1. La5ScRh2Zn4 (I4mm): PBEsol (remark: doubtful: the cell and its end members may not have kept one structure) ΔE$_{mix}$ vs. P4/mmm Sc$_3$RhZn$_2$ and P4/mmm La$_3$RhZn$_2$ 31.62 meV per atom